Calculated properties

transition-state theory on ωB97M-V//r²SCAN+rVV10 predicts that butanethiol adsorbed on amorphous SiO₂ surface with 4.1 F atoms per nm² (1.45 nm² cell) (remark: not checked against measurements; one patch of a glass that a learned potential made; the slab has a lower form) has an Arrhenius activation energy E_a,des for desorption of the intact molecule, T = 250 °C of 0.61 eV, a log10(k_des/s⁻¹) for molecular desorption at 150 °C of 9.8, a log10(k_des/s⁻¹) for molecular desorption at 250 °C of 11.2, a log10(k_des/s⁻¹) for molecular desorption at 350 °C of 12.1 and a log10(k_des/s⁻¹) for molecular desorption at 450 °C of 12.8.
harmonic transition-state theory on optB88-vdW//rev-vdW-DF2 gives CH₃N(CH)CH₂(ads) → CH₃N(C)CH₂(ads) + H(ads) on the Ir(111) surface (remark: the same calculation in rev-vdW-DF2 missed its lab check on barriers) a log10 of the forward rate constant in s⁻¹ at 200 °C of 5.8, a log10 of the forward rate constant in s⁻¹ at 300 °C of 7.2, a log10 of the forward rate constant in s⁻¹ at 400 °C of 8.2 and a log10(k_rev/s⁻¹) at 300 °C, per site at unit coverages of 6.8.
r²SCAN+rVV10 predicts that the reaction GaCl3(g) + H* → GaCl2* + HCl(g) (exchange with a surface group; the two bonds swap partners) at a surface Si atom on H-covered Si(110) (1.25 nm² cell) (remark: other bonds change too) has a zero-point correction to E_a from the adsorbed state of -0.10 eV, a ΔE_ZPE of the TS with respect to the separated reactants of -0.09 eV and a ZPE(separated products) − ZPE(separated reactants) of -0.04 eV.
r²SCAN on r²SCAN+rVV10 geometries gives the reaction P-O + H2 → P-H + H-O of one molecule with one P-O bond in phosphosilicate glass with one P to eight Si (modelled as Si32P4O74) (lowest found in a search over such bonds) (remark: barely checked against measurements; the glass is a bond-switching model; probably about 0.2 eV too low, to judge by coupled cluster on molecules; a higher saddle may lie on the way; the H passes by way of another atom) a TS energy (relative to the isolated molecule and bare glass) of 2.16 eV.
r²SCAN+rVV10 predicts that an unsupported 2-cation-layer (001) slab cleaved from ferroelectric o-ZrO₂ (Pca21) (polar axis c, with 1 × (OH⁻ added on the positive face and H⁺ added on the negative face) per 27 Å² cell) (remark: not checked against measurements; it may have no barrier to the lower form; sensitive to the arrangement of H; only metastable) has an electron potential energy in vacuum outside the positive polar surface minus that outside the negative one of 0.29 eV.
LAK ΔSCF on r²SCAN geometries predicts that an In atom (neighbours O at 2.13, 2.13, 2.14 and 2.16 Å; H at 1.78 Å; nearest metal Zn at 2.99 Å; 1.78 Å from the defect) at an O vacancy holding two H (charge 0; as two H on metals; the missing O was bonded to 1 In, 1 Ga and 1 Zn; nearest metals Ga at 1.9 Å, Zn at 2.3 Å, In at 2.5 Å, Ga at 2.8 Å and Ga at 3.1 Å) in amorphous InGaZnO4 (remark: not checked against measurements; a learned potential made the glass; includes a lasting rearrangement of the glass) has an In 3d binding energy relative to the average for indium in the defect-free film of 0.24 eV.
LDA + Kubo-Greenwood on PBEsol geometries predicts that amorphous Al2Lu (melt-quenched, atoms at rest) (remark: the same calculation in r2SCAN missed its lab check on glasses; a learned potential made the glass) has a ρ_res of 133 μΩ-cm.
HSE06-D3(BJ)//r²SCAN+rVV10 predicts that the reaction [CHO2]* + MoCl5 → Cl* + [CHO2]MoCl4 at a full inhibitor layer of HCOOH (bound by HCOOH + NH2* → CHO2* + NH3; 4.3 per nm²) on a-Si₃N₄ with 4.3 NH₂/nm² and 4.3 NH/nm² (1.16 nm² cell) (remark: not checked against measurements; its edge-sharing tetrahedra may be unusually reactive; one patch of a glass that a learned potential made; the slab has a lower form) has an E_TS relative to the separated reactants of 1.13 eV, a transition-state energy relative to the adsorbed state of 2.29 eV, a reaction energy to the adsorbed products, relative to the separated reactants of -0.81 eV and a reaction energy including product desorption, relative to the separated reactants of 0.44 eV.
PBE0-D3(BJ)//ωB97X-D3(BJ) predicts that the gas-phase dissociation SiH3(NC4H8) → SiH3 + NC4H8 (ligand: pyrrolidino) (remark: not checked against measurements) has a BDE(0 K) of 3.55 eV.
r²SCAN with a full core hole gives an O atom (of a hydroxyl; neighbours In at 2.14 Å (which has 4 O), In at 2.25 Å (6 O), In at 2.40 Å (6 O); H at 0.990 Å; 0.99 Å from the defect) at interstitial H (charge +1; as a hydroxyl; nearest metals In at 2.6 Å, In at 2.7 Å, In at 2.8 Å, Ga at 2.8 Å and In at 3.0 Å) in amorphous indium gallium zinc oxide with an atomic ratio of In:Ga:Zn = 3:1:1 (1 eV broadening, energy scale calibrated to ZnO's measured peak) (remark: such values missed their lab check; a learned potential made the glass) an O K-edge onset energy (σ = 0.25 Mb) of 533.28 eV, a center of mass of the O K-edge XAS spectrum between 528 and 548 eV of 539.12 eV, an O K-edge XAS peak position (1st of 2 peaks) of 534.9 eV and a position of the 2nd of 2 oxygen K-edge absorption peaks of 538.6 eV.
r²SCAN+rVV10 predicts that XeF₂ on an initially clean (10-10) surface of AlN (coverage 1.08 per nm², reacted: split into Xe (on Al) and 2 × F (on Al), 2 Xe-F bonds opened) has a Bader charge of the adsorbate, summed over its original atoms of -1.77 e, a vacuum level shift upon adsorption of 0.51 eV and an absolute Hirshfeld spin moment of the adsorbate of 0.00 μB.
LAK on r²SCAN geometries predicts that an O atom (bonded to 1 In, 1 Ga and 1 Zn; 3.22 Å from the defect) at an O vacancy (charge +2; the missing O was bonded to 1 In, 2 Ga and 1 Zn; nearest metals Ga at 2.4 Å, Zn at 2.5 Å, In at 2.5 Å, Ga at 2.8 Å and Ga at 3.6 Å) in amorphous indium gallium zinc oxide with an atomic ratio of In:Ga:Zn = 1:2:1 (remark: such values missed their lab check; a learned potential made the glass) has a C_Q (e²qQ/h) of ¹⁷O of 4.55 MHz.